Calculated properties

Cs<sub>4</sub>FeO<sub>3</sub> (P-1), neutral Cs vacancy (V<sub>Cs</sub>) (site 4 of 4), calculated in a cell of 32 atoms | HSEsol | calculated largest gap near E<sub>F</sub>: 1.597 eV | calculated energy of the lowest unoccupied state relative to the highest occupied state: 1.597 eV | M<sub>tot</sub> per cell: 15 μ_B | largest single-site spin moment (m<sub>max</sub>): 3.405 μ_B